Computed values

HSE06 gives monoclinic TiZrZn2N4 (space group No. 7) a ΔHf of -1.0 eV/atom.

r²SCAN gives neutral V_O in cubic Tm3DyO6 (space group No. 206) (remark: 4f moments left out) a net moment change per monovacancy (ΔM_vac) of 0.00 Bohr magnetons.

PBEsol predicts that the (0001) surface of Cu5Zr12N18 (space group P-62m) has an E_vac − EF of 5.4 eV.

r²SCAN gives orthorhombic BeZnSe2 (space group No. 31) a ΔHf of -0.9 eV/atom.